Tl2Ti3Sn(PO4)6 (R3); HSE06 hybrid DFT; formation enthalpy: -2.4 eV atom⁻¹